First-principles data

## AgAuN2O6 (P2, No. 3), at 8 GPa
PBEsol results
remark: doubtful
directionally averaged hole effective mass (harmonic mean): 1.308 m_0

## C6H7N3O3 (P2_1/c, No. 14), under biaxial strain of -0.8% in the (001) plane
N12 results
remark: doubtful
average electron effective mass: 4.21 m_0